When ZnSeO4 (zinc selenate) (I-4, #82) is calculated with DFT (r2SCAN), the mean atomic volume is 16.7 Å^3/atom.
We ran DFT (r2SCAN) on the (10-10) surface of FeGa (P6/mmm) and found that its surface energy σ is 1.67 J m-2.
We ran DFT (r2SCAN) on AlGa3Ni6Zn2 (P3m1, #156) and found that its mean atomic volume is 11.8 Å^3/atom.
We ran DFT (r2SCAN) on L12 Cu3Pd and found that its magnetic moment is 0.00 μB per atom.
We ran HSEsol on Na3NbO4 (trisodium niobate) (P2/c, #13) and found that its heat of formation is -2.32 eV per atom.
When the (100) face of Au2Ca5Tl4 (Pbam, #55) is calculated with DFT (r2SCAN), the surface energy σ is 0.74 J m-2.
We ran GW (G0W0@r²SCAN) on ZnInGaP4H4 (I-4) (start: r²SCAN) and found that its calculated band gap Eg is 3.14 eV.
We ran DFT (r2SCAN) on As2CsCu12Ni4Si14Tb7 (P4/mmm, #123) and found that its bulk modulus K is 96 GPa.
We ran DFT (PBEsol) on the (100) surface of Sc2Hf3 (Cmcm) and found that its surface energy σ is 1.22 J m-2.
We ran r²SCAN+rVV10 on the (10-14) surface of TiBe3 (R-3m) and found that its surface energy σ is 2.90 J m-2.
When the (110) face of Al3Fe2Ni (Pmmm, #47) is calculated with DFT (r2SCAN), the work function φ is 4.67 eV.
When CdIn2P4Si (I-42m, #121) is calculated with hybrid DFT (HSE06), the heat of formation is -0.30 eV per atom.